Computed values

formula; symmetry; system; method; remark; result
monoclinic HfO₂; -; vacancy–lutetium defect pair (V_O–Lu_Hf), O site in a shell of 3 Hf, mean radius 2.08 Å, charge states 0 and -1 with net moments of 1 μB and 0 μB respectively; HSE06; -; "(−1/0) acceptor level above the valence band 4.54 eV; (−1/0) acceptor level below the conduction band 1.18 eV"
amorphous InGaZnO₄ with a low mass density of 5.24 g cm⁻³; -; "O atom (bonded to 2 In and 1 Zn; to 1 In and 2 Zn without the defect; 2.77 Å from the defect) at an O vacancy with one H 3.7 Å away (charge -1; as H on metal; the missing O was bonded to 1 In and 2 Zn; the metals nearest to the vacant site are In at 1.7 Å, Zn at 1.8 Å, Zn at 1.9 Å, Zn at 2.5 Å and Zn at 3.2 Å)"; r2SCAN; "such values missed their lab check; a learned potential made the glass; metals trap two of the electrons, and in HSE06 such forms are almost never as stable as charge +1"; "¹⁷O NMR quadrupolar coupling parameter C_Q 6.06 MHz; EFG asymmetry parameter η 0.23"
alpha-quartz SiO2; P3221; Zr on Si's site next to a vacancy of O, net spin 0 μB at charge +2 and 1 μB at charge +1, in a metastable form at charge +2; HSE06; "one charge is never the lowest (negative U); one vibration describes it poorly; such barriers missed their lab check, and real ones can be far lower"; classical hole-capture energy barrier from the crossing of the configuration-coordinate curves, initial charge +1 0.03 eV
rock-salt ZnO co-doped with 4.17 at.% Li and 4.17 at.% Y (cation basis); -; cell and ions relaxed to zero stress, single Zn₄₄Li₂Y₂O₄₈ SQS cell; r2SCAN+rVV10; not checked against measurements; a 4.279 Å
amorphous InGaZnO_x (In/Ga/Zn molar ratio 2/1/3); -; "Ga atom (with a share of the trapped electrons; neighbours O at 1.84, 1.92 and 1.95 Å; nearest metal In at 2.67 Å; 3.8 Å from the defect) at interstitial H (charge -1; as a hydroxyl; nearest metals In at 2.5 Å, In at 2.5 Å, Zn at 2.9 Å, In at 2.9 Å and Zn at 3.0 Å)"; r2SCAN; "not checked against measurements; a learned potential made the glass; metals trap two of the electrons, and in HSE06 such forms are almost never as stable as charge +1; includes a lasting rearrangement of the glass; without the cell's charged background, about 0.2 eV higher per unit of positive charge; with the core hole its sign may differ"; "Ga 1s binding energy shift in the initial-state approximation, relative to the Ga mean in the pristine film 0.20 eV; Ga 1s binding energy shift in the initial-state approximation, relative to the same atom without the defect 0.16 eV"
non-crystalline Ga-Zn oxide of metal composition Ga:Zn = 1:1; -; Ga atom (bonded to 4 O at 1.80 to 1.88 Å) (the lower in coupling of 2 such), sample 6, generated by quenching, no defect introduced; r2SCAN; "such values missed their lab check; a learned potential made the glass"; "C_Q(⁷¹Ga) -14.6 MHz; EFG asymmetry parameter η 0.81"
reaction Al(CH3)2Cl* → Al(CH3)Cl* + CH3* on Al/Ni-terminated NiAl(110) precovered with 3.0 (EtCp) per nm²; -; simulation cell of 1.64 nm² in the surface plane; r2SCAN+rVV10//rev-vdW-DF2; "the same calculation in rev-vdW-DF2 missed its lab check on clean surfaces' barriers; it binds differently on the clean surface; the clean surface's cell may differ in width"; transition-state energy relative to that on the clean surface, both referenced to the gas phase 1.49 eV
hydroxyl-covered anatase TiO₂(001) with a terminal OH density of 4.7 × 10¹⁴ cm⁻²; -; "surface O atom (bonded to Ti, and to Ti of the adsorbate; accepting an H bond from O; 0.1 Å above the adsorbate-free surface's top heavy atom) beside the adsorbed product of the step O-H* + Ti(NEt2)4 → O-Ti(NEt2)3* + HNEt2, 0.78 nm⁻² coverage"; HSE06 ΔSCF on r2SCAN+rVV10 geometries; "its lab check passed, but had no case like this; the real surface's full reconstruction is left out; the product may have lower forms"; "BE(O 1s) relative to E_vac of the surface prior to adsorption (single-line experimental calibration) 535.58 eV; oxygen 1s core-electron binding energy shift (ΔCEBE) from the same level in the substrate -0.17 eV"
c-Si; -; nitrogen–tin defect pair (Nᵢ–Sn_Si), total spin moment of 0 μB in the +1 charge state and 1 μB in the 0 charge state; DD-r2SCAN + one-dimensional multiphonon theory with HSE06 coupling; "from an extrapolated curve; other routes probably dominate; such values missed their lab check badly, and real capture can be far faster"; σn(T = 300 K) for direct multiphonon capture of an electron at a defect of charge +1 2e-20 cm²
OsSi; Pm3̄m; randomly distributed substitutional Os on Si sites, 6.1 per 100 lattice sites, i.e. 12% of the Si sublattice, ferromagnetic initialization, static lattice, directionally averaged; LDA + Kubo-Greenwood on PBEsol geometries; "spin-orbit coupling, which is left out, would probably raise it; relaxed without spin"; "spin-up residual resistivity (spin parallel to the initial moments) 310 μΩ·cm; single-spin-channel residual resistivity ρ0 (spin antiparallel to the initial magnetisation) 310 μΩ·cm"
SiH₂I₂* → SiHI₂* + H* elementary reaction on Si-terminated CoSi₂ ((111) facet) with 3.4 ethylcyclopentadienyl groups per nm² preadsorbed; -; simulation cell of 1.49 nm² in the surface plane; RPBE//rev-vdW-DF2; "the layer has a lower arrangement that the search missed; the barrier may be too low, as DFT didn't follow the whole path"; transition-state energy relative to the gas-phase reactant 2.61 eV
AlN(0001) slab with three F adatoms per four first-layer Al atoms; -; Al atom (bonded to 3 C, and to F of the surface) of intact adsorbed AlMe3, 1.00 nm⁻² coverage; r2SCAN ΔSCF on r2SCAN+rVV10 geometries; "not checked against measurements; the slab has an unscreened polarization field; a bond of the surface opens"; "XPS chemical shift of Al 2p3/2 with respect to Al bound to 3 C in gaseous trimethylaluminium 1.46 eV; initial-state Al 2p3/2 binding energy shift vs. Al bonded to 3 C in gas-phase AlMe3 2.70 eV; final-state (screening) contribution to the Al 2p3/2 core-level shift relative to Al bonded to 3 C in gaseous AlMe3 -1.24 eV"
first intermediate in the aqueous cleavage of the Si-Si bond of SiHF-Si on an edge of a ten-atom cage cut from silicon and capped with H, as on a (100) face (a cluster model of silicon) by water (helped by NH3); -; "3 further explicit waters, etchant at 1 mol/L, associative path; at this point: adduct"; B3LYP-D4/C-PCM; -; "r(Si–Si_leaving) 2.484 Å; d(Si–O) of the new bond 1.696 Å; entering group–reaction centre–leaving group bond angle 89 °"
RhF6 adsorbed on Si-terminated MnP-type RhSi(011) (axes b < a < c) precovered with 7.6 I per nm²; -; 1.58 nm² cell; rev-vdW-DF2; the layer rearranges into a higher form than its reference, and a lower one may exist; "d(F_ads–Si_surf), shortest 1.68 Å; d(F_ads–Rh_surf), shortest 2.28 Å; d_max(Rh-F) within the adsorbate 2.22 Å"
shorted parallel-plate capacitor made of (0001)-oriented WZ Al₀.₆₇Sc₀.₃₃N and (111)-oriented, titanium-terminated TiN electrodes; -; 8 cation planes thick, ordered alloy with zigzag chains of the rarer cation, rock-salt TiN strained to fit the film, abrupt single-domain model, polarized from bottom to top, with one added H atom in the layer of cation plane 6 from the bottom, one per 55 Å², neutral cell; r2SCAN+rVV10; "not checked against measurements; the electrode is strained by up to 5.6%"; "ΔEf(added H), H₂ reference at 0 K, uncorrected 1.20 eV; defect-induced change in total Bader electron population of the bottom electrode's host atoms 0.16; number of electrons donated by the defect to the top electrode's own atoms (Bader analysis) -0.01; Bader charge of the added H 0.36 e"
Cu(100) (clean surface); -; "surface Cu atom (bonded to 8 Cu, and to Cl of the adsorbate; 0.1 Å above the adsorbate-free surface's top heavy atom; one of 4 alike) beside adsorbed atomic Cl, 0.99 nm⁻² coverage"; PBEsol ΔSCF on r2SCAN+rVV10 geometries; -; "binding energy of the Cu 2p3/2 photoemission line (zero at the Fermi level, calibrated using one measured line) 932.51 eV; copper 2p3/2 core-electron binding energy shift (ΔCEBE) from the same level in the substrate -0.30 eV"
loss of one H atom from adsorbed CH₃CH₂OH to the Ir(111) surface, leaving CH₃CHOH* and H*, at a chlorine precoverage of 7.8 atoms per nm²; -; simulation cell of 1.03 nm² in the surface plane; optB88-vdW//rev-vdW-DF2; "the same calculation in rev-vdW-DF2 missed its lab check on clean surfaces' barriers; the search may have missed a lower arrangement of the layer; the barrier may be too low, as DFT didn't follow the whole path"; "transition-state energy relative to the separately adsorbed products 0.25 eV; transition-state energy relative to the gas-phase reactant 0.26 eV"
zinc-blende SiGe; F-43m; Hg on Si's site, an ordered alloy, charge -1, spin 1/2, about Cs symmetry, nucleus: Ge with 4 Si at 2.39 to 2.40 Å, 3.82 Å from the atom with the most spin; DD-PBE0 on HSE06 geometries; "sensitive to the k-mesh; the isotropic part lacks core polarization"; "a_iso(⁷³Ge) -6.15 MHz; anisotropic ⁷³Ge hyperfine coupling constant b (A∥ = a + 2b) -1.76 MHz"
Mo₃Al; Pm3̄n; O atoms randomly occupying interstitial sites, concentration of 3.1 per 100 host sites; r2SCAN on PBEsol geometries; -; density of states at the Fermi level 0.46 states/(eV atom)
dissociation of adsorbed cyclo[CH(SiH₃)CHCHCHCH] into adsorbed cyclo[CH(SiH₂)CHCHCHCH] and adsorbed H on the Ni/Si-terminated NiSi(010) slab (axis convention b < a < c); -; -; RPBE//rev-vdW-DF2; -; "energy barrier for the surface reaction from the adsorbed initial state 0.10 eV; transition-state energy relative to the gas-phase reactant -0.93 eV"
a Si dangling bond (backed by two Si and one O) near the interface of HfO2 on Si(001); -; 0.4 Å into the Si from interface 1, the upper (001) face of Si against HfO2, total charge 0, reaction: Si-H + H′2 → Si-H′ + HH′; r2SCAN; "one path at one site in one model; the products have a lower arrangement; the same calculation in HSE06 missed its lab check"; final-state energy relative to the isolated neutral passivated site and gas-phase H₂ 0.37 eV
B1 MgO; -; magnesium-site scandium, charge 0, spin 1/2, about D4h symmetry, nucleus: O with 6 Mg at 2.09 to 2.11 Å, 4.71 Å from the atom with the most spin, mean of 8 alike; PBEsol on HSE06 geometries; not a gapped ground state in this method; "isotropic ¹⁷O HFCC -15.2 MHz; ¹⁷O dipolar hyperfine coupling T (A∥ = a_iso + 2T) -0.09 MHz; ¹⁷O CQ 0.09 MHz; N↑ − N↓ in the atom's Voronoi cell 0.003 electrons"
reaction Ru(hfac)2(CO)2* → Ru(CF3C(O)CC(CF3)O)(hfac)(CO)2* + H* on Ru(0001) precovered with 0.6 hfac per nm²; -; 1.59 nm² cell, hfac: hexafluoroacetylacetonate; harmonic transition-state theory on r2SCAN+rVV10//rev-vdW-DF2; "the same calculation in rev-vdW-DF2 missed its lab check on clean surfaces' barriers; any barrier to entering the layer is left out; may be too fast, as any rise to the separated fragments isn't counted"; log10 of the reactive sticking coefficient at 300 °C, neglecting site blocking by the layer 0.0
gas-phase abstraction Mo((CH3)3CN)2Cl2 + CH3 → Mo((CH3)3CN)2Cl + CH3Cl; -; -; PBE0-D3(BJ)//ωB97X-D3(BJ); the same calculation in ωB97M-V missed its lab check on transition metals' reaction enthalpies; molar reaction enthalpy ΔrH at T = 298 K 60.3 kJ mol⁻¹